Compound, System, Method, Remark, Result
amorphous InGaZnO_x (In/Ga/Zn molar ratio 1/3/6), "O atom (of a hydroxyl; neighbours Ga at 1.90 Å (which has 4 O), Zn at 2.08 Å (4 O), Zn at 2.18 Å (4 O); H at 1.005 Å; 1.01 Å from the defect) at interstitial H (charge -1; as a hydroxyl; nearest metals Ga at 2.3 Å, Zn at 2.4 Å, Zn at 2.7 Å, Zn at 2.8 Å and In at 3.0 Å)", LAK on r²SCAN geometries, "such values missed their lab check; a learned potential made the glass; metals trap two of the electrons, and in HSE06 such forms are almost never as stable as charge +1", oxygen-17 quadrupolar coupling C_Q -4.18 MHz; quadrupole asymmetry parameter η 0.65
amorphous InGaO_x (In/Ga = 3/1), "O atom (bonded to 2 In and 1 Ga at 1.86 to 2.14 Å), non-defective cell, melt-quench realization 2", r²SCAN with semicore states, such values missed their lab check; a learned potential made the glass, oxygen-17 quadrupolar coupling C_Q 4.56 MHz
amorphous In-Ga-Zn oxide (In:Ga:Zn = 5:1:3), "O atom (bonded to 3 In and 1 Ga; 3.71 Å from the defect) at interstitial H (charge -1; as a hydroxyl; nearest metals Ga at 2.4 Å, Ga at 2.6 Å, Zn at 2.6 Å, In at 2.7 Å and In at 2.8 Å)", HSE06 on r²SCAN geometries, "such values missed their lab check; a learned potential made the glass; it may ionize in a larger cell; metals trap two of the electrons, and in HSE06 such forms are almost never as stable as charge +1; includes a lasting rearrangement of the glass", oxygen-17 quadrupolar coupling C_Q 2.42 MHz
amorphous InGaZnO_x (In/Ga/Zn molar ratio 1/3/2), "O atom (bonded to 3 Ga and 1 Zn; 3.08 Å from the defect) at an O vacancy holding one H (charge +1; as H on metal; the missing O was bonded to 1 Ga and 3 Zn; nearest metals Ga at 1.7 Å, Zn at 2.1 Å, Zn at 2.1 Å, Zn at 2.3 Å and Ga at 3.0 Å)", LAK on r²SCAN geometries, such values missed their lab check; a learned potential made the glass, oxygen-17 quadrupolar coupling C_Q -2.90 MHz
amorphous InGaZnO_x (In/Ga/Zn molar ratio 4/1/1), "O atom (bonded to 3 In and 1 Zn; 3.03 Å from the defect) at an O vacancy (charge +2; the missing O was bonded to 2 In and 2 Zn; nearest metals In at 2.0 Å, Zn at 2.4 Å, In at 2.7 Å, Zn at 2.8 Å and In at 3.4 Å)", r2SCAN meta-GGA, such values missed their lab check; a learned potential made the glass; includes a lasting rearrangement of the glass, oxygen-17 quadrupolar coupling C_Q 1.74 MHz; quadrupole asymmetry parameter η 0.72
amorphous InGaZnO_x (In/Ga/Zn molar ratio 4/2/3), "O atom (bonded to 2 In and 1 Ga at 1.91 to 2.19 Å), non-defective cell, melt-quench realization 6", r2SCAN meta-GGA, such values missed their lab check; a learned potential made the glass, oxygen-17 quadrupolar coupling C_Q 4.80 MHz; quadrupole asymmetry parameter η 0.66
amorphous Ga2O3, "O atom (bonded to 3 Ga; 3.73 Å from the defect) at interstitial H (charge -1; as a hydroxyl; nearest metals Ga at 2.6 Å, Ga at 2.6 Å, Ga at 2.8 Å, Ga at 2.8 Å and Ga at 2.9 Å)", LAK on r²SCAN geometries, "such values missed their lab check; a learned potential made the glass; metals trap two of the electrons, and in HSE06 such forms are almost never as stable as charge +1", oxygen-17 quadrupolar coupling C_Q 3.38 MHz
InGaZnO4 in the amorphous phase, "O atom (neighbours Ga at 1.81 Å (which has 4 O), Zn at 1.96 Å (4 O), In at 2.00 Å (4 O); 2.56 Å from the defect) at an O vacancy (charge +2; the missing O was bonded to 2 In and 1 Zn; nearest metals In at 2.0 Å, In at 2.1 Å, Zn at 2.8 Å, Zn at 3.5 Å and Ga at 3.6 Å)", HSE06 on r²SCAN geometries, "such values missed their lab check; a learned potential made the glass; includes a lasting rearrangement of the glass; the sign means little, as η is near 1", oxygen-17 quadrupolar coupling C_Q -5.69 MHz; quadrupole asymmetry parameter η 1